{"compound": "Ga3Al2P5", "space_group": "R3m", "system": "(11-20) surface, 7.8 Å film", "method": "DFT (PBEsol)", "calculated minimum direct band gap [eV]": 1.594}
{"compound": "TaVC2", "space_group": "No. 166", "system": "(11-20)-oriented surface, 7.7 Å thin film", "method": "BLYP", "electronic density of states near the Fermi level (within about 0.2 eV) [states/eV per atom]": 0.638}
{"compound": "In2GaAlSb4", "space_group": "No. 160", "method": "MACE-MPA-0 (machine-learned potential)", "remark": "without LO-TO splitting", "highest-frequency Γ mode without LO–TO splitting [cm⁻¹]": 284}
{"compound": "HgZnS2", "space_group": "P63mc", "system": "(10-10) surface, 6.8 Å film", "method": "HSE06 hybrid DFT", "ionization potential (IP) [eV]": 6.1}
{"compound": "CdI2-type FeBr2", "system": "freestanding sheet, thickness 1 layer", "method": "r2SCAN+rVV10", "electronic density of states near the Fermi level (within about 0.2 eV) [states/eV per atom]": 0.841, "spin polarization near the Fermi level [%]": -100, "maximum site-projected spin moment [μB]": 3.580}
{"compound": "InAlO3", "space_group": "No. 161", "system": "tin on the aluminum site, 1 out of 8", "method": "DFT (PBEsol)", "calculated widest band gap in the vicinity of the Fermi level [eV]": 2.028, "calculated highest occupied to lowest unoccupied eigenvalue gap [eV]": 0.000}
{"compound": "CoAl2", "space_group": "No. 139", "system": "(001)-oriented surface, 12.4 Å thin film", "method": "DFT (PBEsol)", "electronic density of states near the Fermi level (within about 0.2 eV) [states/eV per atom]": 0.786}
{"compound": "ZrTi2NbN4", "space_group": "No. 160", "system": "(11-20)-oriented surface, 6.1 Å thin film", "method": "r2SCAN meta-GGA", "E_vac − EF [eV]": 3.1}
{"compound": "Co3RhAl4", "space_group": "Im-3m", "system": "In substituting for Al, 1 in 16", "method": "DFT (PBEsol)", "remark": "doubtful", "electronic density of states near the Fermi level (within about 0.4 eV) [states/eV per atom]": 0.452}
{"compound": "Cr2S3", "space_group": "R-3", "system": "neutral B interstitial, 30-atom cell", "method": "DFT (PBE)", "remark": "doubtful", "net μ_spin per cell [μB]": 1}
{"compound": "In4Se3S", "space_group": "Pm", "method": "PBE0", "calculated E_gap [eV]": 1.6}
{"compound": "In2GaP2As", "space_group": "Imm2", "system": "(100) surface, 8.3 Å film", "method": "DFT (PBE)", "E_surf [J/m2]": 0.6}
{"compound": "Y2Sc2InN5", "space_group": "C2/m", "system": "(100) surface, 9.6 Å film", "method": "DFT (PBE)", "E_surf [J/m2]": 2.6}
{"compound": "BiSbTe3", "system": "freestanding sheet", "method": "r2SCAN meta-GGA", "ionization potential (IP) [eV]": 5.2}
{"compound": "WMoSeTe3", "space_group": "No. 156", "system": "neutral selenium-on-tungsten antisite defect, 24-site supercell, all Δμ = 0 relative to the elemental phases", "method": "rev-vdW-DF2", "E_f [eV]": 2.2}
{"compound": "TiPtSeS2Te", "system": "freestanding sheet", "method": "DFT (PBEsol)", "remark": "doubtful", "E_vac − EF [eV]": 4.6}
{"compound": "HfPtBi", "space_group": "No. 107", "system": "(110)-oriented surface, 4.8 Å thin film", "method": "DFT (PBE)", "average nearest-neighbour interatomic distance [Å]": 2.735, "distance between the top and bottom atomic planes of the slab [Å]": 2.610, "shortest interatomic distance [Å]": 2.522}
{"compound": "AgAu3As4O12", "space_group": "No. 5", "method": "PBE+D4", "remark": "doubtful: it includes the strain energy of another functional's geometry", "AgAsO3–AuAsO3 mixing energy (C2/c endmembers as reference) [meV/atom]": 16.13}
{"compound": "Ba2Ge", "space_group": "Pnma", "system": "Sr substituting for Ba (4-fold site), 12.5% Sr", "method": "r2SCAN meta-GGA", "lattice constant a [Å]": 8.506, "lattice parameter b [Å]": 5.395, "c-axis lattice parameter [Å]": 10.01, "⟨d⟩ from the doped site to its 4 NNs [Å]": 3.283, "per-atom volume change ΔV/V0 [%]": -1.623}
{"compound": "tetragonal BaWO4", "system": "lead on the barium site, 1 out of 4", "method": "DFT (PBE)", "calculated widest band gap in the vicinity of the Fermi level [eV]": 4.207, "calculated highest occupied to lowest unoccupied eigenvalue gap [eV]": 4.207}
{"compound": "rhombohedral Sb2Se3", "space_group": "R-3m", "system": "neutral H interstitial, 35-atom cell", "method": "PBE+D3(BJ)", "remark": "doubtful: the k-points may have missed a band edge, or a crossing of bands", "calculated widest band gap in the vicinity of the Fermi level [eV]": 0.215, "measured": "undoped Sb2Se3 (orthorhombic, Pnma): band gap = 1.2 eV (0 K, approximate)"}
{"compound": "wurtzite SiC", "system": "(10-10)-oriented surface, H-terminated 8.0 Å slab", "method": "HSE06@PBE", "electron affinity (EA) [eV]": 1.6}
{"compound": "D022 TiAl3", "space_group": "No. 139", "system": "(100)-oriented surface, 3.8 Å thin film", "method": "DFT (PBEsol)", "electronic density of states near the Fermi level (within about 0.2 eV) [states/eV per atom]": 1.083}
{"compound": "FeS", "system": "lithium on the iron site in a sheet, dopant: Li, 5.56%", "method": "DFT-LDA", "electronic density of states near the Fermi level (within about 0.4 eV) [states/eV per atom]": 0.529}
{"compound": "Co2Sb", "space_group": "P4/nmm", "method": "DFT-LDA", "calculated E_gap [eV]": 0.0}
{"compound": "AlIn2Ga3P6", "space_group": "No. 8", "method": "revPBE+D3(BJ)", "volume per atom [Å³/atom]": 22}
{"compound": "Mg3ZnO4", "space_group": "No. 221", "method": "HSE06 hybrid DFT", "calculated widest band gap in the vicinity of the Fermi level [eV]": 4.132, "calculated highest occupied to lowest unoccupied eigenvalue gap [eV]": 4.132}
{"compound": "GaAlPSb", "space_group": "No. 160", "system": "(11-20)-oriented surface, 8.2 Å thin film", "method": "revPBE", "ionization potential (IP) [eV]": 4.9}
{"compound": "Hf4Zr3TiS16", "space_group": "No. 164", "method": "MACE-MPA-0+D3(BJ) (machine-learned potential)", "elastic stiffness constant C44 [GPa]": 7.56, "maximum zone-centre phonon frequency ω_max of the modelled cell [cm⁻¹]": 333.5, "HfZrS4–HfTiS4 mixing energy (P-3m1 endmembers as reference) [meV/atom]": 1.351}
{"compound": "zinc-blende CdTe", "method": "PET-OMAD-S (machine-learned potential)", "bulk modulus K [GPa]": 41, "measured": "bulk modulus = 42 GPa (zincblende)"}
{"compound": "SnHfO4", "space_group": "No. 65", "system": "(100)-oriented surface, 13.5 Å thin film", "method": "DFT-LDA", "electron affinity (EA) [eV]": 6.3}
{"compound": "Na2CdSnTe4", "space_group": "I-42m", "system": "(100) surface, 8.2 Å film", "method": "DFT (PBEsol)", "E_surf [J/m2]": 0.2}